{"compound": "monoclinic ZrO2", "system": "substitutional Cl impurity at the O site", "method": "hybrid DFT (HSE06)", "remark": "the host may rearrange around Cl_O(+3)", "metastable (2+/3+) level relative to the valence band maximum [eV]": 0.73, "metastable (2+/3+) level's depth below the conduction band minimum [eV]": 4.48}
{"compound": "Sr3Y(BO3)3", "space_group": "R-3", "system": "(31-42) surface plane, terminated by O over O, O and BO", "method": "DFT (r2SCAN)", "calculated surface bandgap Eg [eV]": 2.46}
{"compound": "Ba2BiIrO6", "space_group": "P-1", "system": "(100) surface plane, terminated by a half layer of Bi over O", "method": "DFT (r2SCAN)", "site-projected magnetic moment of the outermost Ir atoms [Bohr magnetons]": 0.73}
{"compound": "monoclinic HfO2", "system": "interstitial Sn (Sn_i) diffusion, net charge 0", "method": "RPA+ on r2SCAN's orbitals", "remark": "this method missed its lab check", "Em along [1 0 1] [eV]": 2.26}
{"compound": "AlSb", "system": "missing Sb atom", "method": "r2SCAN+rVV10 with HSE06 band edges", "remark": "further charges may be stable", "number of unpaired electrons (q = +1)": 0.00, "number of unpaired electrons (q = 0)": 1, "number of unpaired electrons (q = -1)": 0.00, "number of unpaired electrons (q = -2)": 1, "number of unpaired electrons (q = -3)": 0.00}
{"compound": "ordered inverse spinel Mg2TiO4", "system": "substitutional Sm impurity at the Mg site, site 4c at 0.25 0.25 0.38", "method": "r2SCAN with HSE06 band edges", "remark": "further charges may be stable", "unpaired electron count excluding 4f shells at charge +1": 0.00, "unpaired electron count excluding 4f shells at charge 0": 1}
{"compound": "ZrBe5", "space_group": "P6/mmm", "system": "(10-11) surface plane, terminated by a half layer of Be over ZrBe2", "method": "DFT (r2SCAN)", "work function Φ [eV]": 4.18}
{"compound": "CaYCuTe3", "space_group": "P21/m", "system": "(001) surface plane, terminated by 2 Te over Y, from the bulk band edges", "method": "r2SCAN+rVV10", "electron affinity [eV]": 4.20}
{"compound": "Pr5Si2O8(SeO3)3F", "space_group": "P-1", "system": "substitutional P impurity at the Si site, site 2i at 0.12 0.72 0.38", "method": "r2SCAN with HSE06 band edges", "zero-phonon energy for hole capture at a centre of charge 0 [eV]": 3.73, "lattice relaxation energy for hole capture by the 0 charge state [eV]": 2.28, "mean phonon energy ħω for hole capture at q = 0 [meV]": 39, "HR factor S, lower limit (h⁺ capture, charge state 0)": 58.8, "classical barrier for nonradiative hole capture in charge state 0 [eV]": 0.23, "emission peak energy for radiative hole capture in charge state 0 [eV]": 1.45}
{"compound": "Na2PdF4", "space_group": "P21/c", "system": "(100) surface, ending in Na over 2 F", "method": "DFT (r2SCAN)", "out-of-plane displacement of outer sodium atoms (positive away from the slab centre) [angstrom]": -0.13}
{"compound": "TlTaS3", "space_group": "Pnma", "system": "(001) surface, ending in S over Tl", "method": "DFT (r2SCAN)", "out-of-plane displacement of outer sulfur atoms (positive away from the slab centre) [angstrom]": 0.04}
{"compound": "Cd4ZnTe5", "space_group": "R3m", "system": "Cd on Zn's site, in the growth that favours it most", "method": "r2SCAN+rVV10 with HSE06 band edges", "remark": "Its formation energy is below zero at every Fermi level, so either the crystal takes up this defect in bulk, or a competing phase that would limit it isn't listed", "formation energy with the Fermi level at midgap [eV]": -0.20}
{"compound": "α-Al2O3", "system": "C-vacancy pair (C_Al–v_Al)", "method": "PBE0", "remark": "C_Al–v_Al(-5) may not be converged; the host may rearrange around C_Al–v_Al(-7); C_Al–v_Al(-7) may not be converged", "(7-/5-) level relative to the valence band maximum [eV]": 7.49}
{"compound": "Ag3InGa2Se6", "space_group": "I-4", "system": "(105) surface, ending in Se over Ga and Se, from the bulk band edges", "method": "hybrid DFT (HSE06)", "electron affinity [eV]": 4.76}
{"compound": "L21 Ru2TiSn", "system": "(111) surface plane, terminated by a half layer of Ru over Ti and, on the other side, terminated by a half layer of Ru over Sn", "method": "DFT (r2SCAN)", "avg. surface energy γs [J m-2]": 2.74, "tensile surface stress averaged over both faces and all in-plane directions [N/m]": 1.8}
{"compound": "WMo3", "space_group": "Fm-3m", "system": "(111) surface, ending in Mo over Mo and W", "method": "DFT (r2SCAN)", "work function Φ [eV]": 4.06}
{"compound": "La2Al2Ge", "space_group": "Cmcm", "system": "(021) surface plane, terminated by La over La and Al", "method": "DFT (r2SCAN)", "out-of-plane displacement of outer lanthanum atoms (positive away from the slab centre) [angstrom]": -0.18}
{"compound": "Sr3W2O9", "space_group": "C2/c", "system": "(001) surface, ending in Sr over 3 O, from the bulk band edges", "method": "DFT (r2SCAN)", "ionization energy [eV]": 5.55}
{"compound": "Ge3TeSe2", "space_group": "P3m1", "system": "Ga on Ge's site, site 1c at 2/3 1/3 0.68", "method": "r2SCAN+rVV10 with HSE06 band edges", "(1-/0) level relative to the valence band maximum [eV]": 0.00, "(1-/0) level's depth below the conduction band minimum [eV]": 0.69}
{"compound": "CeNbO4", "space_group": "C2/c", "system": "(11-1) surface plane, terminated by O over Ce", "method": "r2SCAN+U", "surface energy γ [J m-2]": 1.05}
{"compound": "LaMgNiSn2", "space_group": "P4/nmm", "system": "(112) surface plane, terminated by Ni over Sn", "method": "DFT (r2SCAN)", "half the trace of the surface stress tensor (tensile positive) [N/m]": 0.5}
{"compound": "Ba4GeSiS8", "space_group": "Pmc21", "system": "(100) surface, ending in S over Ba2GeS2, from the bulk band edges", "method": "r2SCAN+rVV10", "ionization energy [eV]": 5.95}
{"compound": "Os2Si3", "space_group": "Pbcn", "system": "substitutional P impurity at the Si site, site 8d at 0.13 0.4 0.4", "method": "hybrid DFT (HSE06)", "(0/1+) level relative to the valence band maximum [eV]": 1.42, "(0/1+) level's depth below the conduction band minimum [eV]": 0.00}
{"compound": "Ca3Ga2N4", "space_group": "C2/c", "system": "N-on-Ga antisite defect", "method": "r2SCAN with HSE06 band edges", "number of unpaired electrons (q = +2)": 0.00, "number of unpaired electrons (q = 0)": 0.00, "number of unpaired electrons (q = -2)": 0.00, "number of unpaired electrons (q = -3)": 1, "number of unpaired electrons (q = -4)": 0.00}